Calculated properties

triclinic magnesium pyroborate / r2SCAN / gap slope with pressure 62.9 meV/GPa / theoretical gap slope with log volume -7.59 eV / theoretical least direct gap slope with log volume -7.59 eV / hydrostatic bulk modulus 121 GPa
H6 Ir1 Na3 in Pnma / r2SCAN / gap slope with pressure 45.6 meV/GPa / theoretical gap slope with log volume -1.44 eV / theoretical least direct gap slope with log volume -1.43 eV / hydrostatic bulk modulus 31.5 GPa
C30H22N4O8 in P-1 / r²SCAN+rVV10 / gap slope with pressure 85.7 meV/GPa / theoretical gap slope with log volume -1.42 eV / theoretical least direct gap slope with log volume -1.59 eV / hydrostatic bulk modulus 16.6 GPa
La2MnZnAs2O2 in P-4m2 / r2SCAN / gap slope with pressure -5.9 meV/GPa / theoretical gap slope with log volume 0.43 eV / theoretical least direct gap slope with log volume 2.20 eV / log moment slope with log volume 0.28 / hydrostatic bulk modulus 73.5 GPa